Computed values

[ωB97X] tetragonal ordered Zr0.75Hf0.25O2 in No. 121: computed band-gap energy = 11.02 eV
[vdW-DF2] PtAg3 in Pm-3m, at 8 GPa: computed band-gap energy = 0.00 eV
[r2SCAN meta-GGA] monoclinic ordered AgAuSe0.5S0.5 in No. 6: computed band-gap energy = 0.79 eV
[DFT-LDA] LiGaSeS in I212121: computed band-gap energy = 2.42 eV